Formula & System & Functional & Mean lattice thermal conductivity in grains of 20 nm at 300 K by the Boltzmann equation in r2SCAN, with one element's mass changed [W/(m K)] \\
\hline
spinel Sc₂ZnO₄ & temperature: 300, grain: 20, mass of: Sc, mass: 102.9 & Boltzmann equation in r2SCAN, with Sc's mass set to 102.9 & 3.87 \\